Computed values

compound & space group & system & theory & work function [eV] \\
\hline
YPt2B & P6222 & (10-10) surface, ending in half a plane of Pt over Pt & r2SCAN & 4.12 \\
tetragonal Sc$_4$Ni$_3$Zn & P4/mmm, No. 123 & (101) surface plane, terminated by half a plane of NiZn over 2 Sc & r2SCAN & 3.27 \\